DFT results

| Crystal | Symmetry | System | Theory | Remark | Result |
|---|---|---|---|---|---|
| cubic C | Fd-3m, cubic | O<sub>C</sub> defect, Cs configuration, almost C2v, q = -2 | r2SCAN meta-GGA | - | mean O–C distance (defect O to 2 C neighbours) 1.366 Å; total spin magnetic moment 0 μ_B |
| gas-phase dissociative ionization e⁻ + Ru(NH2)(hfac)(CO)2 → Ru(NH2)(CO)2⁺ + hfac + 2 e⁻ | - | hfac: hexafluoroacetylacetonato | PBE0-D3(BJ)//ωB97X-D3(BJ) | not checked against measurements; a ground state's spin is unsure | 0 K thermochemical limit for the reaction 11.54 eV |
| (0001) surface of AlN with an F : top-Al ratio of 3 : 4 | - | ligand transfer F* + BCl3 → Cl* + BFCl2, which hands Cl to a top Al atom (originally bonded to 3 N and 3 F), periodic surface cell, 1.33 nm² in area | rev-vdW-DF2//r2SCAN+rVV10 | not checked against measurements; the polar slab has an unscreened field | energy of the most stable bound configuration located relative to reactants at infinite separation -2.30 eV; energy of the separated products relative to the most strongly bound state found 1.81 eV |
| hexagonal Al1 N1 Ti2 | P6<sub>3</sub>/mmc, hexagonal | migration of the Cl interstitial, 1 bar Cl<sub>2</sub> atmosphere, fastest transport direction, lying in the (001) plane, ideal dilute solution assumed, compound formation excluded | r2SCAN+rVV10 + harmonic transition-state theory on rescaled r2SCAN geometries and vibrations | not checked against measurements; one saddle of the network is mostly a move of host atoms, with an assumed prefactor | log10 permeability in atoms/(m·s) at 100 °C -27.1; log10 permeability in atoms/(m·s) at 400 °C -7.3; log10 permeability in atoms/(m·s) at 800 °C 2.0 |